Simulation summary

orthorhombic ZrW<sub>2</sub>N<sub>4</sub> in Pbcn, temperature: 300, mass of: N, mass: 31.0 / Boltzmann equation in r2SCAN, with N's mass set to 31 / mean lattice thermal conductivity at 300 K by the Boltzmann equation in r2SCAN, with one element's mass changed 18.26 W/(m K) / lattice thermal conductivity in its best direction at 300 K by the Boltzmann equation in r2SCAN, with one element's mass changed 25.73 W/(m K) / lattice thermal conductivity in its worst direction at 300 K by the Boltzmann equation in r2SCAN, with one element's mass changed 7.85 W/(m K) / ratio of the best direction's lattice thermal conductivity to the worst's at 300 K by the Boltzmann equation in r2SCAN, with one element's mass changed 3.28 / mean lattice thermal conductivity with one isotope of each element at 300 K by the Boltzmann equation in r2SCAN, with one element's mass changed 18.93 W/(m K) / mean width of the phonons, as a share of their frequency, at 300 K by the Boltzmann equation in r2SCAN, with one element's mass changed 0.36 %
CoAl3O6 in R3, temperature: 300, grain: 20, mass of: Co, mass: 27.0 / Boltzmann equation in r2SCAN, with Co's mass set to 27 / mean lattice thermal conductivity at 300 K by the Boltzmann equation in r2SCAN, with one element's mass changed 37.66 W/(m K) / lattice thermal conductivity in its best direction at 300 K by the Boltzmann equation in r2SCAN, with one element's mass changed 39.58 W/(m K) / lattice thermal conductivity in its worst direction at 300 K by the Boltzmann equation in r2SCAN, with one element's mass changed 36.70 W/(m K) / ratio of the best direction's lattice thermal conductivity to the worst's at 300 K by the Boltzmann equation in r2SCAN, with one element's mass changed 1.08 / mean lattice thermal conductivity with one isotope of each element at 300 K by the Boltzmann equation in r2SCAN, with one element's mass changed 37.71 W/(m K) / mean width of the phonons, as a share of their frequency, at 300 K by the Boltzmann equation in r2SCAN, with one element's mass changed 0.54 %
tetragonal Mg<sub>2</sub>HgCdS<sub>4</sub> in I-42m, temperature: 300, mass of: Cd, mass: 173.0 / Boltzmann equation in r2SCAN, with Cd's mass set to 173 / mean lattice thermal conductivity at 300 K by the Boltzmann equation in r2SCAN, with one element's mass changed 3.92 W/(m K) / lattice thermal conductivity in its best direction at 300 K by the Boltzmann equation in r2SCAN, with one element's mass changed 4.82 W/(m K) / lattice thermal conductivity in its worst direction at 300 K by the Boltzmann equation in r2SCAN, with one element's mass changed 2.11 W/(m K) / ratio of the best direction's lattice thermal conductivity to the worst's at 300 K by the Boltzmann equation in r2SCAN, with one element's mass changed 2.28 / mean lattice thermal conductivity with one isotope of each element at 300 K by the Boltzmann equation in r2SCAN, with one element's mass changed 3.99 W/(m K) / mean width of the phonons, as a share of their frequency, at 300 K by the Boltzmann equation in r2SCAN, with one element's mass changed 2.11 %
monoclinic PdAsP in Cc, temperature: 300, mass of: P, mass: 74.9 / Boltzmann equation in r2SCAN, with P's mass set to 74.9 / mean lattice thermal conductivity at 300 K by the Boltzmann equation in r2SCAN, with one element's mass changed 25.34 W/(m K) / lattice thermal conductivity in its best direction at 300 K by the Boltzmann equation in r2SCAN, with one element's mass changed 33.05 W/(m K) / lattice thermal conductivity in its worst direction at 300 K by the Boltzmann equation in r2SCAN, with one element's mass changed 13.58 W/(m K) / ratio of the best direction's lattice thermal conductivity to the worst's at 300 K by the Boltzmann equation in r2SCAN, with one element's mass changed 2.43 / mean lattice thermal conductivity with one isotope of each element at 300 K by the Boltzmann equation in r2SCAN, with one element's mass changed 26.00 W/(m K) / mean width of the phonons, as a share of their frequency, at 300 K by the Boltzmann equation in r2SCAN, with one element's mass changed 0.30 %
cubic VIrGe in F-43m, temperature: 300, mass of: Ir, mass: 300.0 / Boltzmann equation in r2SCAN, with Ir's mass set to 300 / mean lattice thermal conductivity at 300 K by the Boltzmann equation in r2SCAN, with one element's mass changed 30.16 W/(m K) / lattice thermal conductivity in its best direction at 300 K by the Boltzmann equation in r2SCAN, with one element's mass changed 30.16 W/(m K) / lattice thermal conductivity in its worst direction at 300 K by the Boltzmann equation in r2SCAN, with one element's mass changed 30.16 W/(m K) / ratio of the best direction's lattice thermal conductivity to the worst's at 300 K by the Boltzmann equation in r2SCAN, with one element's mass changed 1.00 / mean lattice thermal conductivity with one isotope of each element at 300 K by the Boltzmann equation in r2SCAN, with one element's mass changed 30.75 W/(m K) / mean width of the phonons, as a share of their frequency, at 300 K by the Boltzmann equation in r2SCAN, with one element's mass changed 0.42 %
orthorhombic RbCuHfS<sub>3</sub> in Cmcm, temperature: 300, mass of: Rb, mass: 204.4 / Boltzmann equation in r2SCAN, with Rb's mass set to 204.4 / mean lattice thermal conductivity at 300 K by the Boltzmann equation in r2SCAN, with one element's mass changed 2.63 W/(m K) / lattice thermal conductivity in its best direction at 300 K by the Boltzmann equation in r2SCAN, with one element's mass changed 3.75 W/(m K) / lattice thermal conductivity in its worst direction at 300 K by the Boltzmann equation in r2SCAN, with one element's mass changed 0.86 W/(m K) / ratio of the best direction's lattice thermal conductivity to the worst's at 300 K by the Boltzmann equation in r2SCAN, with one element's mass changed 4.36 / mean lattice thermal conductivity with one isotope of each element at 300 K by the Boltzmann equation in r2SCAN, with one element's mass changed 2.66 W/(m K) / mean width of the phonons, as a share of their frequency, at 300 K by the Boltzmann equation in r2SCAN, with one element's mass changed 2.50 %
orthorhombic hafnium germanate in Cmmm, temperature: 300, grain: 20, mass of: Ge, mass: 118.7 / Boltzmann equation in r2SCAN, with Ge's mass set to 118.7 / mean lattice thermal conductivity at 300 K by the Boltzmann equation in r2SCAN, with one element's mass changed 19.87 W/(m K) / lattice thermal conductivity in its best direction at 300 K by the Boltzmann equation in r2SCAN, with one element's mass changed 23.29 W/(m K) / lattice thermal conductivity in its worst direction at 300 K by the Boltzmann equation in r2SCAN, with one element's mass changed 15.63 W/(m K) / ratio of the best direction's lattice thermal conductivity to the worst's at 300 K by the Boltzmann equation in r2SCAN, with one element's mass changed 1.49 / mean lattice thermal conductivity with one isotope of each element at 300 K by the Boltzmann equation in r2SCAN, with one element's mass changed 20.14 W/(m K) / mean width of the phonons, as a share of their frequency, at 300 K by the Boltzmann equation in r2SCAN, with one element's mass changed 2.00 %
cubic IrPTe in P2<sub>1</sub>3, temperature: 300, mass of: Te, mass: 137.4 / Boltzmann equation in r2SCAN, with Te's mass set to 137.4 / mean lattice thermal conductivity at 300 K by the Boltzmann equation in r2SCAN, with one element's mass changed 37.10 W/(m K) / lattice thermal conductivity in its best direction at 300 K by the Boltzmann equation in r2SCAN, with one element's mass changed 37.10 W/(m K) / lattice thermal conductivity in its worst direction at 300 K by the Boltzmann equation in r2SCAN, with one element's mass changed 37.10 W/(m K) / ratio of the best direction's lattice thermal conductivity to the worst's at 300 K by the Boltzmann equation in r2SCAN, with one element's mass changed 1.00 / mean lattice thermal conductivity with one isotope of each element at 300 K by the Boltzmann equation in r2SCAN, with one element's mass changed 40.77 W/(m K) / mean width of the phonons, as a share of their frequency, at 300 K by the Boltzmann equation in r2SCAN, with one element's mass changed 0.19 %
trigonal molybdenum sulfide selenide in P-3m1, temperature: 300, mass of: Se, mass: 32.1 / Boltzmann equation in r2SCAN+rVV10, with Se's mass set to 32.1 / mean lattice thermal conductivity at 300 K by the Boltzmann equation in r2SCAN, with one element's mass changed 56.99 W/(m K) / lattice thermal conductivity in its best direction at 300 K by the Boltzmann equation in r2SCAN, with one element's mass changed 84.47 W/(m K) / lattice thermal conductivity in its worst direction at 300 K by the Boltzmann equation in r2SCAN, with one element's mass changed 2.03 W/(m K) / ratio of the best direction's lattice thermal conductivity to the worst's at 300 K by the Boltzmann equation in r2SCAN, with one element's mass changed 41.70 / mean lattice thermal conductivity with one isotope of each element at 300 K by the Boltzmann equation in r2SCAN, with one element's mass changed 68.27 W/(m K) / mean width of the phonons, as a share of their frequency, at 300 K by the Boltzmann equation in r2SCAN, with one element's mass changed 0.20 %
orthorhombic Zn<sub>2</sub>InPS<sub>2</sub> in Imm2, temperature: 300, mass of: Zn, mass: 112.4 / Boltzmann equation in r2SCAN+rVV10, with Zn's mass set to 112.4 / mean lattice thermal conductivity at 300 K by the Boltzmann equation in r2SCAN, with one element's mass changed 17.89 W/(m K) / lattice thermal conductivity in its best direction at 300 K by the Boltzmann equation in r2SCAN, with one element's mass changed 19.39 W/(m K) / lattice thermal conductivity in its worst direction at 300 K by the Boltzmann equation in r2SCAN, with one element's mass changed 17.10 W/(m K) / ratio of the best direction's lattice thermal conductivity to the worst's at 300 K by the Boltzmann equation in r2SCAN, with one element's mass changed 1.13 / mean lattice thermal conductivity with one isotope of each element at 300 K by the Boltzmann equation in r2SCAN, with one element's mass changed 18.85 W/(m K) / mean width of the phonons, as a share of their frequency, at 300 K by the Boltzmann equation in r2SCAN, with one element's mass changed 0.70 %
hexagonal PbLa<sub>4</sub>Si<sub>3</sub>O<sub>13</sub> in P6<sub>3</sub>, temperature: 300, mass of: Pb, mass: 137.3 / Boltzmann equation in r2SCAN, with Pb's mass set to 137.3 / mean lattice thermal conductivity at 300 K by the Boltzmann equation in r2SCAN, with one element's mass changed 1.22 W/(m K) / lattice thermal conductivity in its best direction at 300 K by the Boltzmann equation in r2SCAN, with one element's mass changed 1.37 W/(m K) / lattice thermal conductivity in its worst direction at 300 K by the Boltzmann equation in r2SCAN, with one element's mass changed 1.14 W/(m K) / ratio of the best direction's lattice thermal conductivity to the worst's at 300 K by the Boltzmann equation in r2SCAN, with one element's mass changed 1.20 / mean lattice thermal conductivity with one isotope of each element at 300 K by the Boltzmann equation in r2SCAN, with one element's mass changed 1.23 W/(m K) / mean width of the phonons, as a share of their frequency, at 300 K by the Boltzmann equation in r2SCAN, with one element's mass changed 4.98 %
tetragonal indium monoxide in I4/mmm, temperature: 300, mass of: O, mass: 64.0 / Boltzmann equation in r2SCAN, with O's mass set to 64 / mean lattice thermal conductivity at 300 K by the Boltzmann equation in r2SCAN, with one element's mass changed 18.29 W/(m K) / lattice thermal conductivity in its best direction at 300 K by the Boltzmann equation in r2SCAN, with one element's mass changed 20.37 W/(m K) / lattice thermal conductivity in its worst direction at 300 K by the Boltzmann equation in r2SCAN, with one element's mass changed 14.11 W/(m K) / ratio of the best direction's lattice thermal conductivity to the worst's at 300 K by the Boltzmann equation in r2SCAN, with one element's mass changed 1.44 / mean lattice thermal conductivity with one isotope of each element at 300 K by the Boltzmann equation in r2SCAN, with one element's mass changed 18.30 W/(m K) / mean width of the phonons, as a share of their frequency, at 300 K by the Boltzmann equation in r2SCAN, with one element's mass changed 1.41 %
orthorhombic aluminum antimonate in Cmmm, temperature: 300, mass of: Al, mass: 121.8 / Boltzmann equation in r2SCAN, with Al's mass set to 121.8 / mean lattice thermal conductivity at 300 K by the Boltzmann equation in r2SCAN, with one element's mass changed 37.21 W/(m K) / lattice thermal conductivity in its best direction at 300 K by the Boltzmann equation in r2SCAN, with one element's mass changed 46.51 W/(m K) / lattice thermal conductivity in its worst direction at 300 K by the Boltzmann equation in r2SCAN, with one element's mass changed 25.31 W/(m K) / ratio of the best direction's lattice thermal conductivity to the worst's at 300 K by the Boltzmann equation in r2SCAN, with one element's mass changed 1.84 / mean lattice thermal conductivity with one isotope of each element at 300 K by the Boltzmann equation in r2SCAN, with one element's mass changed 37.42 W/(m K) / mean width of the phonons, as a share of their frequency, at 300 K by the Boltzmann equation in r2SCAN, with one element's mass changed 0.77 %
trigonal GdZr<sub>2</sub>Ni<sub>2</sub>RuSb<sub>3</sub> in P3m1, temperature: 300, mass of: Gd, mass: 91.2 / Boltzmann equation in r2SCAN, with Gd's mass set to 91.2 (remark: without scattering by spins) / mean lattice thermal conductivity at 300 K by the Boltzmann equation in r2SCAN, with one element's mass changed 7.34 W/(m K) / lattice thermal conductivity in its best direction at 300 K by the Boltzmann equation in r2SCAN, with one element's mass changed 7.73 W/(m K) / lattice thermal conductivity in its worst direction at 300 K by the Boltzmann equation in r2SCAN, with one element's mass changed 6.55 W/(m K) / ratio of the best direction's lattice thermal conductivity to the worst's at 300 K by the Boltzmann equation in r2SCAN, with one element's mass changed 1.18 / mean lattice thermal conductivity with one isotope of each element at 300 K by the Boltzmann equation in r2SCAN, with one element's mass changed 7.54 W/(m K) / lattice thermal conductivity along a at 300 K by the Boltzmann equation in r2SCAN, with one element's mass changed 7.73 W/(m K)
rhombohedral GaAl(BO<sub>3</sub>)<sub>2</sub> in R-3, temperature: 300, grain: 20, mass of: Ga, mass: 27.0 / Boltzmann equation in r2SCAN, with Ga's mass set to 27 / mean lattice thermal conductivity at 300 K by the Boltzmann equation in r2SCAN, with one element's mass changed 33.63 W/(m K) / lattice thermal conductivity in its best direction at 300 K by the Boltzmann equation in r2SCAN, with one element's mass changed 34.36 W/(m K) / lattice thermal conductivity in its worst direction at 300 K by the Boltzmann equation in r2SCAN, with one element's mass changed 32.17 W/(m K) / ratio of the best direction's lattice thermal conductivity to the worst's at 300 K by the Boltzmann equation in r2SCAN, with one element's mass changed 1.07 / mean lattice thermal conductivity with one isotope of each element at 300 K by the Boltzmann equation in r2SCAN, with one element's mass changed 34.21 W/(m K) / mean width of the phonons, as a share of their frequency, at 300 K by the Boltzmann equation in r2SCAN, with one element's mass changed 0.66 %
tetragonal zinc silicon nitride in I-42d, temperature: 300, mass of: Si, mass: 65.4 / Boltzmann equation in r2SCAN, with Si's mass set to 65.4 / mean lattice thermal conductivity at 300 K by the Boltzmann equation in r2SCAN, with one element's mass changed 60.32 W/(m K) / lattice thermal conductivity in its best direction at 300 K by the Boltzmann equation in r2SCAN, with one element's mass changed 65.46 W/(m K) / lattice thermal conductivity in its worst direction at 300 K by the Boltzmann equation in r2SCAN, with one element's mass changed 57.74 W/(m K) / ratio of the best direction's lattice thermal conductivity to the worst's at 300 K by the Boltzmann equation in r2SCAN, with one element's mass changed 1.13 / mean lattice thermal conductivity with one isotope of each element at 300 K by the Boltzmann equation in r2SCAN, with one element's mass changed 64.18 W/(m K) / mean width of the phonons, as a share of their frequency, at 300 K by the Boltzmann equation in r2SCAN, with one element's mass changed 0.69 %
trigonal Mg<sub>2</sub>CdCl<sub>6</sub> in P-31m, temperature: 300, mass of: Cd, mass: 24.3 / Boltzmann equation in r2SCAN+rVV10, with Cd's mass set to 24.3 / mean lattice thermal conductivity at 300 K by the Boltzmann equation in r2SCAN, with one element's mass changed 4.66 W/(m K) / lattice thermal conductivity in its best direction at 300 K by the Boltzmann equation in r2SCAN, with one element's mass changed 6.38 W/(m K) / lattice thermal conductivity in its worst direction at 300 K by the Boltzmann equation in r2SCAN, with one element's mass changed 1.21 W/(m K) / ratio of the best direction's lattice thermal conductivity to the worst's at 300 K by the Boltzmann equation in r2SCAN, with one element's mass changed 5.28 / mean lattice thermal conductivity with one isotope of each element at 300 K by the Boltzmann equation in r2SCAN, with one element's mass changed 4.72 W/(m K) / mean width of the phonons, as a share of their frequency, at 300 K by the Boltzmann equation in r2SCAN, with one element's mass changed 2.81 %
PbYBi3Si3O13 in P63, temperature: 300, mass of: Y, mass: 175.0 / Boltzmann equation in r2SCAN, with Y's mass set to 175 / mean lattice thermal conductivity at 300 K by the Boltzmann equation in r2SCAN, with one element's mass changed 1.00 W/(m K) / lattice thermal conductivity in its best direction at 300 K by the Boltzmann equation in r2SCAN, with one element's mass changed 1.02 W/(m K) / lattice thermal conductivity in its worst direction at 300 K by the Boltzmann equation in r2SCAN, with one element's mass changed 0.99 W/(m K) / ratio of the best direction's lattice thermal conductivity to the worst's at 300 K by the Boltzmann equation in r2SCAN, with one element's mass changed 1.03 / mean lattice thermal conductivity with one isotope of each element at 300 K by the Boltzmann equation in r2SCAN, with one element's mass changed 1.00 W/(m K) / mean width of the phonons, as a share of their frequency, at 300 K by the Boltzmann equation in r2SCAN, with one element's mass changed 5.62 %
tetragonal aluminum arsenate in I4<sub>1</sub>md, temperature: 300, grain: 20, mass of: Al, mass: 74.9 / Boltzmann equation in r2SCAN, with Al's mass set to 74.9 / mean lattice thermal conductivity at 300 K by the Boltzmann equation in r2SCAN, with one element's mass changed 29.85 W/(m K) / lattice thermal conductivity in its best direction at 300 K by the Boltzmann equation in r2SCAN, with one element's mass changed 35.61 W/(m K) / lattice thermal conductivity in its worst direction at 300 K by the Boltzmann equation in r2SCAN, with one element's mass changed 26.96 W/(m K) / ratio of the best direction's lattice thermal conductivity to the worst's at 300 K by the Boltzmann equation in r2SCAN, with one element's mass changed 1.32 / mean lattice thermal conductivity with one isotope of each element at 300 K by the Boltzmann equation in r2SCAN, with one element's mass changed 29.87 W/(m K) / mean width of the phonons, as a share of their frequency, at 300 K by the Boltzmann equation in r2SCAN, with one element's mass changed 0.92 %
orthorhombic Be<sub>2</sub>GeSiN<sub>4</sub> in Pmn2<sub>1</sub>, temperature: 300, grain: 20, mass of: Si, mass: 72.6 / Boltzmann equation in r2SCAN, with Si's mass set to 72.6 / mean lattice thermal conductivity at 300 K by the Boltzmann equation in r2SCAN, with one element's mass changed 89.83 W/(m K) / lattice thermal conductivity in its best direction at 300 K by the Boltzmann equation in r2SCAN, with one element's mass changed 122.13 W/(m K) / lattice thermal conductivity in its worst direction at 300 K by the Boltzmann equation in r2SCAN, with one element's mass changed 69.21 W/(m K) / ratio of the best direction's lattice thermal conductivity to the worst's at 300 K by the Boltzmann equation in r2SCAN, with one element's mass changed 1.76 / mean lattice thermal conductivity with one isotope of each element at 300 K by the Boltzmann equation in r2SCAN, with one element's mass changed 106.73 W/(m K) / mean width of the phonons, as a share of their frequency, at 300 K by the Boltzmann equation in r2SCAN, with one element's mass changed 0.23 %
rhombohedral CdZn<sub>4</sub>S<sub>5</sub> in R3m, temperature: 300, mass of: Cd, mass: 65.4 / Boltzmann equation in r2SCAN, with Cd's mass set to 65.4 / mean lattice thermal conductivity at 300 K by the Boltzmann equation in r2SCAN, with one element's mass changed 14.46 W/(m K) / lattice thermal conductivity in its best direction at 300 K by the Boltzmann equation in r2SCAN, with one element's mass changed 15.36 W/(m K) / lattice thermal conductivity in its worst direction at 300 K by the Boltzmann equation in r2SCAN, with one element's mass changed 12.65 W/(m K) / ratio of the best direction's lattice thermal conductivity to the worst's at 300 K by the Boltzmann equation in r2SCAN, with one element's mass changed 1.21 / mean lattice thermal conductivity with one isotope of each element at 300 K by the Boltzmann equation in r2SCAN, with one element's mass changed 15.35 W/(m K) / mean width of the phonons, as a share of their frequency, at 300 K by the Boltzmann equation in r2SCAN, with one element's mass changed 1.92 %
tetragonal LiBe<sub>2</sub>BO<sub>4</sub> in I-4, temperature: 300, mass of: Li, mass: 21.0 / Boltzmann equation in r2SCAN, with Li's mass set to 21 / mean lattice thermal conductivity at 300 K by the Boltzmann equation in r2SCAN, with one element's mass changed 61.14 W/(m K) / lattice thermal conductivity in its best direction at 300 K by the Boltzmann equation in r2SCAN, with one element's mass changed 61.86 W/(m K) / lattice thermal conductivity in its worst direction at 300 K by the Boltzmann equation in r2SCAN, with one element's mass changed 59.69 W/(m K) / ratio of the best direction's lattice thermal conductivity to the worst's at 300 K by the Boltzmann equation in r2SCAN, with one element's mass changed 1.04 / mean lattice thermal conductivity with one isotope of each element at 300 K by the Boltzmann equation in r2SCAN, with one element's mass changed 64.85 W/(m K) / mean width of the phonons, as a share of their frequency, at 300 K by the Boltzmann equation in r2SCAN, with one element's mass changed 0.43 %
LiVS2 in P63/mmc, temperature: 300, mass of: Li, mass: 23.0 / Boltzmann equation in r2SCAN, with Li's mass set to 23 (remark: without scattering by spins) / mean lattice thermal conductivity at 300 K by the Boltzmann equation in r2SCAN, with one element's mass changed 7.00 W/(m K) / lattice thermal conductivity in its best direction at 300 K by the Boltzmann equation in r2SCAN, with one element's mass changed 8.98 W/(m K) / lattice thermal conductivity in its worst direction at 300 K by the Boltzmann equation in r2SCAN, with one element's mass changed 3.04 W/(m K) / ratio of the best direction's lattice thermal conductivity to the worst's at 300 K by the Boltzmann equation in r2SCAN, with one element's mass changed 2.96 / mean lattice thermal conductivity with one isotope of each element at 300 K by the Boltzmann equation in r2SCAN, with one element's mass changed 7.18 W/(m K) / lattice thermal conductivity along a at 300 K by the Boltzmann equation in r2SCAN, with one element's mass changed 8.98 W/(m K)
tetragonal HgCdTe<sub>2</sub> in I-42d, temperature: 300, mass of: Hg, mass: 112.4 / Boltzmann equation in r2SCAN+rVV10, with Hg's mass set to 112.4 / mean lattice thermal conductivity at 300 K by the Boltzmann equation in r2SCAN, with one element's mass changed 0.99 W/(m K) / lattice thermal conductivity in its best direction at 300 K by the Boltzmann equation in r2SCAN, with one element's mass changed 1.03 W/(m K) / lattice thermal conductivity in its worst direction at 300 K by the Boltzmann equation in r2SCAN, with one element's mass changed 0.97 W/(m K) / ratio of the best direction's lattice thermal conductivity to the worst's at 300 K by the Boltzmann equation in r2SCAN, with one element's mass changed 1.06 / mean lattice thermal conductivity with one isotope of each element at 300 K by the Boltzmann equation in r2SCAN, with one element's mass changed 0.99 W/(m K) / mean width of the phonons, as a share of their frequency, at 300 K by the Boltzmann equation in r2SCAN, with one element's mass changed 6.50 %
cubic LaAcAl<sub>2</sub>O<sub>6</sub> in Fm-3m, temperature: 300, mass of: Ac, mass: 138.9 / Boltzmann equation in r2SCAN, with Ac's mass set to 138.9 / mean lattice thermal conductivity at 300 K by the Boltzmann equation in r2SCAN, with one element's mass changed 9.79 W/(m K) / lattice thermal conductivity in its best direction at 300 K by the Boltzmann equation in r2SCAN, with one element's mass changed 9.79 W/(m K) / lattice thermal conductivity in its worst direction at 300 K by the Boltzmann equation in r2SCAN, with one element's mass changed 9.79 W/(m K) / ratio of the best direction's lattice thermal conductivity to the worst's at 300 K by the Boltzmann equation in r2SCAN, with one element's mass changed 1.00 / mean lattice thermal conductivity with one isotope of each element at 300 K by the Boltzmann equation in r2SCAN, with one element's mass changed 9.80 W/(m K) / mean width of the phonons, as a share of their frequency, at 300 K by the Boltzmann equation in r2SCAN, with one element's mass changed 2.20 %
tetragonal MgHgSi<sub>2</sub>As<sub>4</sub> in I-4, temperature: 300, mass of: Hg, mass: 24.3 / Boltzmann equation in r2SCAN, with Hg's mass set to 24.3 / mean lattice thermal conductivity at 300 K by the Boltzmann equation in r2SCAN, with one element's mass changed 9.45 W/(m K) / lattice thermal conductivity in its best direction at 300 K by the Boltzmann equation in r2SCAN, with one element's mass changed 10.04 W/(m K) / lattice thermal conductivity in its worst direction at 300 K by the Boltzmann equation in r2SCAN, with one element's mass changed 8.27 W/(m K) / ratio of the best direction's lattice thermal conductivity to the worst's at 300 K by the Boltzmann equation in r2SCAN, with one element's mass changed 1.21 / mean lattice thermal conductivity with one isotope of each element at 300 K by the Boltzmann equation in r2SCAN, with one element's mass changed 9.51 W/(m K) / mean width of the phonons, as a share of their frequency, at 300 K by the Boltzmann equation in r2SCAN, with one element's mass changed 0.98 %
Ga3Rh5O12 in R3, temperature: 300, mass of: Ga, mass: 102.9 / Boltzmann equation in r2SCAN, with Ga's mass set to 102.9 / mean lattice thermal conductivity at 300 K by the Boltzmann equation in r2SCAN, with one element's mass changed 21.64 W/(m K) / lattice thermal conductivity in its best direction at 300 K by the Boltzmann equation in r2SCAN, with one element's mass changed 21.81 W/(m K) / lattice thermal conductivity in its worst direction at 300 K by the Boltzmann equation in r2SCAN, with one element's mass changed 21.56 W/(m K) / ratio of the best direction's lattice thermal conductivity to the worst's at 300 K by the Boltzmann equation in r2SCAN, with one element's mass changed 1.01 / mean lattice thermal conductivity with one isotope of each element at 300 K by the Boltzmann equation in r2SCAN, with one element's mass changed 21.82 W/(m K) / mean width of the phonons, as a share of their frequency, at 300 K by the Boltzmann equation in r2SCAN, with one element's mass changed 0.83 %
orthorhombic ScSbO<sub>4</sub> in Pnc2, temperature: 300, mass of: Sb, mass: 45.0 / Boltzmann equation in r2SCAN, with Sb's mass set to 45 / mean lattice thermal conductivity at 300 K by the Boltzmann equation in r2SCAN, with one element's mass changed 19.18 W/(m K) / lattice thermal conductivity in its best direction at 300 K by the Boltzmann equation in r2SCAN, with one element's mass changed 19.50 W/(m K) / lattice thermal conductivity in its worst direction at 300 K by the Boltzmann equation in r2SCAN, with one element's mass changed 18.70 W/(m K) / ratio of the best direction's lattice thermal conductivity to the worst's at 300 K by the Boltzmann equation in r2SCAN, with one element's mass changed 1.04 / mean lattice thermal conductivity with one isotope of each element at 300 K by the Boltzmann equation in r2SCAN, with one element's mass changed 19.25 W/(m K) / mean width of the phonons, as a share of their frequency, at 300 K by the Boltzmann equation in r2SCAN, with one element's mass changed 0.83 %
pyrochlore lutetium stannate, temperature: 300, grain: 20, mass of: Lu, mass: 138.9 / Boltzmann equation in r2SCAN, with Lu's mass set to 138.9 / mean lattice thermal conductivity at 300 K by the Boltzmann equation in r2SCAN, with one element's mass changed 2.27 W/(m K) / lattice thermal conductivity in its best direction at 300 K by the Boltzmann equation in r2SCAN, with one element's mass changed 2.27 W/(m K) / lattice thermal conductivity in its worst direction at 300 K by the Boltzmann equation in r2SCAN, with one element's mass changed 2.27 W/(m K) / ratio of the best direction's lattice thermal conductivity to the worst's at 300 K by the Boltzmann equation in r2SCAN, with one element's mass changed 1.00 / mean lattice thermal conductivity with one isotope of each element at 300 K by the Boltzmann equation in r2SCAN, with one element's mass changed 2.28 W/(m K) / mean width of the phonons, as a share of their frequency, at 300 K by the Boltzmann equation in r2SCAN, with one element's mass changed 5.48 %
tetragonal ZnSi<sub>5</sub>As<sub>2</sub> in P-4m2, temperature: 300, mass of: Si, mass: 72.6 / Boltzmann equation in r2SCAN, with Si's mass set to 72.6 / mean lattice thermal conductivity at 300 K by the Boltzmann equation in r2SCAN, with one element's mass changed 30.87 W/(m K) / lattice thermal conductivity in its best direction at 300 K by the Boltzmann equation in r2SCAN, with one element's mass changed 35.02 W/(m K) / lattice thermal conductivity in its worst direction at 300 K by the Boltzmann equation in r2SCAN, with one element's mass changed 22.59 W/(m K) / ratio of the best direction's lattice thermal conductivity to the worst's at 300 K by the Boltzmann equation in r2SCAN, with one element's mass changed 1.55 / mean lattice thermal conductivity with one isotope of each element at 300 K by the Boltzmann equation in r2SCAN, with one element's mass changed 32.09 W/(m K) / mean width of the phonons, as a share of their frequency, at 300 K by the Boltzmann equation in r2SCAN, with one element's mass changed 0.45 %
cooperite (platinum(II) sulfide), temperature: 300, mass of: S, mass: 79.0 / Boltzmann equation in r2SCAN, with S's mass set to 79 / mean lattice thermal conductivity at 300 K by the Boltzmann equation in r2SCAN, with one element's mass changed 52.78 W/(m K) / lattice thermal conductivity in its best direction at 300 K by the Boltzmann equation in r2SCAN, with one element's mass changed 53.67 W/(m K) / lattice thermal conductivity in its worst direction at 300 K by the Boltzmann equation in r2SCAN, with one element's mass changed 51.01 W/(m K) / ratio of the best direction's lattice thermal conductivity to the worst's at 300 K by the Boltzmann equation in r2SCAN, with one element's mass changed 1.05 / mean lattice thermal conductivity with one isotope of each element at 300 K by the Boltzmann equation in r2SCAN, with one element's mass changed 53.83 W/(m K) / mean width of the phonons, as a share of their frequency, at 300 K by the Boltzmann equation in r2SCAN, with one element's mass changed 0.28 %
ThAsH in P63/mmc, temperature: 300, mass of: As, mass: 30.0 / Boltzmann equation in r2SCAN, with As's mass set to 30 / mean lattice thermal conductivity at 300 K by the Boltzmann equation in r2SCAN, with one element's mass changed 27.25 W/(m K) / lattice thermal conductivity in its best direction at 300 K by the Boltzmann equation in r2SCAN, with one element's mass changed 29.75 W/(m K) / lattice thermal conductivity in its worst direction at 300 K by the Boltzmann equation in r2SCAN, with one element's mass changed 22.25 W/(m K) / ratio of the best direction's lattice thermal conductivity to the worst's at 300 K by the Boltzmann equation in r2SCAN, with one element's mass changed 1.34 / mean lattice thermal conductivity with one isotope of each element at 300 K by the Boltzmann equation in r2SCAN, with one element's mass changed 27.38 W/(m K) / mean width of the phonons, as a share of their frequency, at 300 K by the Boltzmann equation in r2SCAN, with one element's mass changed 0.49 %